Simulation summary

When the bimolecular gas-phase exchange WBr5 + Si2H6 → WHBr4 + SiH3SiH2Br is calculated with CCSD(T)//ωB97X-D3(BJ) (remark: not checked against measurements; strong spin-orbit coupling is left out), the 298 K reaction enthalpy is -4.1 kJ/mol.
When gaseous NbI2⁻ (quintet, anion of: niobium diiodide) is calculated with ωB97X-D3(BJ), the harmonic frequency 2 of 4 (lowest to highest) is 33 cm⁻¹, the harmonic frequency 3 of 4 (lowest to highest) is 133 cm⁻¹ and the harmonic frequency 4 of 4 (lowest to highest) is 233 cm⁻¹.
When BaMg4Ge3 (P4/mmm) (r2SCAN structure) is calculated with LAK + Boltzmann transport with a constant relaxation time (remark: the same calculation in r2SCAN missed its lab check on Hall coefficients for a constant mean free path; its Fermi surface is small, so slight doping could change this greatly; the mean Hall coefficient's sign depends on the scattering that is assumed), the weak-field ordinary Hall coefficient at 295 K with the magnetic field along the a axis is 34.5 ×10⁻¹⁰ m³/C, the RH (ordinary, B → 0, B ∥ c, T = 295 K, negative if electron-like) is -451 ×10⁻¹⁰ m³/C and the ordinary Hall coefficient R0 in the weak-field limit at 295 K, averaged over directions (negative for electron-like carriers) is -127 ×10⁻¹⁰ m³/C.
When Sn-O bond breaking (Sn-oxo resist model cluster: Sn(CH3)(OH)2-OSn(OH)2CH3, reagent: H3PO4, solvent: water) (alternative path (not the lowest found) with the incoming ligand adding to the metal first, 3 extra explicit waters, 1 M etchant) is calculated with LC-ωPBE-D3(BJ)/SMD//B3LYP-D4 (remark: this method missed its lab check; rough, as a constrained structure stands in for a saddle; the metal has fewer neighbors than in many solids, so may react far more easily than its film; the metal may hold too few waters; ωB97M-V's barriers on metals are below measured ones; forms with a further bridge, which can be much lower, were left out), the Gibbs free energy of activation ΔG‡ at 25 °C for the greatest climb from the reactants or any previously reached minimum is 33.2 kJ/mol.